crystal	symmetry	theory	ΔHf [eV atom⁻¹]
intermetallic LiZnSn	F4̄3m, no. 216	DFT-r2SCAN	0.03
Cs₂RbIrH₆ (cesium rubidium iridium hydride)	Fm3̄m, no. 225	RPA@r2SCAN	-0.38